First-principles data

Crystal, Space group, Case, Functional, Remark, Result
Si(100)-(2×1):H with one H bonded to each Si of every dimer, -, "band of the Si-N stretch of N bonded to two C and Si (mixed with the motion of the slab's own bonds; one mode per cell) at the reacting site after the step Si-H* + Hf(NEtMe)4 → Si-NEtMe* + HfH(NEtMe)3, 1.2 nm² surface cell", rev-vdW-DF2, the product may have lower forms, vibrational frequency in the harmonic approximation 666 cm⁻¹
α-cristobalite SiO2(101) with 4.9 OCH3 per nm², -, "band of the Si-O stretch of O bonded to C and Si (mixed with the motion of the slab's own bonds; O-C stretch of CH3 bonded to O; 8 modes per cell), 1.6 nm² cell", rev-vdW-DF2, "such values missed their lab check in r2SCAN+rVV10; less sure, as it couples to atoms that were held", intensity-weighted centroid of the harmonic frequencies 806 cm⁻¹
monoclinic HfO2, P21/c, "Nb on Hf's site next to interstitial H, charge 0, C1 symmetry, local vibrational mode: the 2nd highest of 3", RPBE at r2SCAN's lattice, -, vibrational frequency in the harmonic approximation 1206 cm⁻¹
corundum (aluminium oxide), -, "C_Al-O_i pair, charge +2, C1 symmetry, local vibrational mode: the highest of 5", r2SCAN, "its lab check passed, but had no case like this", vibrational frequency in the harmonic approximation 1151 cm⁻¹; harmonic vibrational wavenumber after ¹²C → ¹³C isotopic substitution of the defect's C 1119 cm⁻¹; harmonic wavenumber after ¹⁶O → ¹⁸O isotopic substitution of the defect's oxygen 1150 cm⁻¹; harmonic vibrational frequency with ¹⁸O substituted for ¹⁶O at an O site 1.37 Å from the defect C atom 1144 cm⁻¹
β-Si3N4(0001) with NH2 and NH coverages of 6.0 and 6.0 nm⁻², -, "band of the antisymmetric N-H stretch of weakly hydrogen-bonded NH2 bonded to Si (5 modes per cell) at the reacting site after the step N-H* + MoCl5 → N-MoCl4* + HCl, 1.5 nm² surface cell", PBEsol, such values missed their lab check in r2SCAN+rVV10; the product may have lower forms, intensity-weighted centroid of the harmonic frequencies 3489 cm⁻¹
4H-silicon carbide, -, "Cl_C-P_C pair, 4H polytype, charge -1, C1 symmetry, local vibrational mode: the highest of 2, in a phonon gap", r2SCAN, "its lab check passed, but had no case like this", vibrational frequency in the harmonic approximation 664 cm⁻¹; harmonic LVM frequency ω with one ³⁰Si instead of ²⁸Si at a distance of 2.09 Å from the defect P atom 660 cm⁻¹